We ran DFT (PBEsol) on Sc4ZrN5(010) surface (Immm) (8.9 Å thick) and found that its N(E) within ~0.2 eV of EF is 0.149 states/eV per atom.

We ran r²SCAN+SOC on Pt2AgGa2(100) surface (P4/mbm) (7.4 Å thick) and found that its electron work function is 4.91 eV.

When the (001) surface of LiUN2 (I41/amd) (16.5 Å film) is calculated with r2SCAN meta-GGA, the surface energy γ is 0.85 J m-2.

We ran HSE06 hybrid DFT on a neutral Ge vacancy in Y6Ge2SbSe3 (P-1) (36-atom cell) and found that its N(E) within ~0.4 eV of EF is 0.257 states/eV per atom.

When Cu12InGaSn2 (P-6m2) is calculated with DFT (PBEsol), the ΔHf is -0.04 eV/atom.

We ran HSE06 hybrid DFT on a neutral native Sc interstitial in Sc2Ga2GeO8 (C2/m) (26-atom host supercell) and found that its calculated largest spacing between adjacent energy levels near the Fermi level is 1.704 eV, its calculated HOMO-LUMO gap is 1.055 eV, its total spin magnetic moment of the cell is 1 Bohr magnetons and its max. atomic spin moment ms is 0.174 Bohr magnetons.

When YVOSe2 (C2/m) is calculated with r2SCAN meta-GGA (remark: doubtful: the average over energy may be far from the value at the Fermi level itself, and can even change the other way), the N(E) within ~0.4 eV of EF is 0.235 states/eV per atom.

We ran DFT (PBEsol) on HfRuCo2B (P2/m) and found that its max. atomic spin moment ms is 0.492 Bohr magnetons.

We ran HSE06 hybrid DFT on a slab model of the (100) surface of BaMgGa3 (thickness ~14 Å, Sn replacing the outermost Ga atoms) and found that its electron work function is 3.71 eV.

When an atomically thin sheet of MoReS4 is calculated with HSE06 hybrid DFT, the electron affinity is 4.24 eV.

When B2 ScAu(110) surface (9.5 Å thick) is calculated with HSE06 hybrid DFT, the electron work function is 3.81 eV.

When bulk CaO (NaCl type, Fm-3m) is measured, the band gap is 7.0 eV (approximate value). When burnt lime(11-20) surface (P63/mmc) (9.9 Å thick) is calculated with HISS, the calculated E_gap is 4.29 eV.

When Hf2Sn(001) surface (I4/mmm) (4.8 Å thick) is calculated with r2SCAN meta-GGA, the N(E) within ~0.2 eV of EF is 1.390 states/eV per atom.

When the (11-20) surface of ZnO (R3m) (6.4 Å film) is calculated with HSE06 hybrid DFT, the surface energy γ is 1.01 J m-2.

We ran DFT-LDA on CaLa3Se4 (Cmmm) and found that its N(E) within ~0.4 eV of EF is 0.549 states/eV per atom.

When Zn substituting for Ga (site 1 of 3) in Ga3Al3AsSb5 (Pm) (1 in 6) is calculated with MACE-MPA-0 (machine-learned potential), the substitution energy E_sub is 0.21 eV.

We ran DFT (PBEsol) on ScPt2Zn (I-4m2) and found that its ΔHf is -0.92 eV/atom.

When the (100) surface of RuRhNi2 (I-4m2) (5.4 Å film) is calculated with BLYP, the electron work function is 4.34 eV.

When Cd4HgO5 (C2/m) is calculated with r2SCAN meta-GGA, the ΔHf is -1.05 eV/atom.

We ran HSE06 hybrid DFT on a neutral Co vacancy in Ru2CoPtAl4 (Cmmm) (32-atom supercell, elemental reference states) (remark: doubtful: it includes the strain energy of another functional's geometry) and found that its formation enthalpy is 1.54 eV.

When a neutral C vacancy in a sheet of Sc2CF2 (35-atom host supercell) is calculated with DFT (PBEsol), the vertical height h between the lowest and highest atoms is 4.846 angstrom, the mean outward displacement of first-shell atoms from the defect site is 0.103 angstrom and the largest atomic shift in the host crystal is 0.106 angstrom.

We ran DFT-LDA on TaNb2MoCo12 (I4mm) and found that its N(E) within ~0.4 eV of EF is 1.049 states/eV per atom.

When Rb2TeBr4I2(101) surface (I4/m) (12.7 Å thick) is calculated with r²SCAN+rVV10, the calculated Eg (direct) is 2.047 eV.

We ran SevenNet-l3i5 (machine-learned potential) on LaYNb2O8 (I-4) and found that its highest Γ-point phonon frequency of the simulation cell is 767.1 1/cm.